Simulation summary

compound; case; method; remark; result
MoN(0001)/w-Zn0.67Mg0.33O(0001)/MoN(0001) junction in short circuit with Mo termination of both electrodes; 8 cation planes thick, ordered alloy with zigzag chains of the rarer cation, NiAs-type MoN strained to fit the film, single domain, planes counted from the interface that the polarization points away from; r2SCAN+rVV10; "not checked against measurements; an interface reacted"; "average atoms-in-molecules (AIM) charge per cation in cation layer 1 1.03 e; average atoms-in-molecules (AIM) charge per cation in cation layer 2 1.40 e; average atoms-in-molecules (AIM) charge per cation in cation layer 3 1.40 e; average atoms-in-molecules (AIM) charge per cation in cation layer 4 1.40 e; average atoms-in-molecules (AIM) charge per cation in cation layer 5 1.40 e; average atoms-in-molecules (AIM) charge per cation in cation layer 6 1.40 e"
amorphous indium-gallium oxide (3:1 In:Ga); "In atom (bonded to 6 O; 2.79 Å from the defect) at interstitial H (charge -1; as a hydroxyl; nearest metals Ga at 2.4 Å, In at 2.6 Å, In at 2.7 Å, In at 2.8 Å and In at 2.9 Å)"; r2SCAN meta-GGA; "not checked against measurements; a learned potential made the glass; metals trap two of the electrons, and in HSE06 such forms are almost never as stable as charge +1; includes a lasting rearrangement of the glass; without the cell's charged background, about 0.2 eV higher per unit of positive charge; with the core hole its sign may differ"; "initial-state chemical shift of the In 1s binding energy from its mean in the defect-free film -0.28 eV; initial-state contribution to the In 1s binding energy shift, referenced to the same atom with no defect present 0.13 eV"